{"formula": "amorphous InGaZnO4 quenched at 270 K/ps", "case": "In atom (neighbours O at 2.12, 2.21, 2.22, 2.25 and 2.46 Å; H at 1.79 Å; nearest metal Ga at 3.09 Å; 1.79 Å from the defect) at an O vacancy holding two H (charge 0; as two H on metals; the missing O was bonded to 2 In, 1 Ga and 1 Zn; nearest metals Ga at 1.8 Å, In at 2.2 Å, In at 2.3 Å, Zn at 2.3 Å and In at 3.6 Å)", "xc": "r²SCAN ΔSCF", "remark": "not checked against measurements; a learned potential made the glass", "EB(In 3d) − ⟨EB(In 3d, defect-free film)⟩ [eV]": -0.48}
{"formula": "a 4-atom Ru cluster on α-cristobalite SiO2(101) with 4.9 Si-CH3 per nm²", "case": "lowest form found, unreacted with the surface", "xc": "rev-vdW-DF2", "remark": "the same calculation in r2SCAN+rVV10 missed its lab check; rests on an intact structure that is metastable against reacting with the surface", "Eb/n relative to isolated adatoms (positive = attractive) [eV]": 2.60, "dissociation energy for loss of one atom as an isolated adatom [eV]": 4.32, "formation energy per atom relative to the bulk metal [eV]": 3.64, "binding energy per atom relative to free atoms (positive = bound) [eV]": 3.52, "energy required to break up into separate 2- and 2-atom clusters on the surface [eV]": 5.26}
{"formula": "hcp Ru", "sg": "P63/mmc, no. 194", "case": "v_Ru-mediated Si_Ru diffusion, path: the lowest for long-range travel", "xc": "r2SCAN", "migration energy barrier [eV]": 1.77}
{"formula": "o-HfO2 (Pca2₁, polar)", "case": "film orientation (011), biaxial strain ε = 0%", "xc": "HSE06 on r²SCAN+rVV10 geometries", "remark": "not checked against measurements", "theoretical E_gap [eV]": 6.15}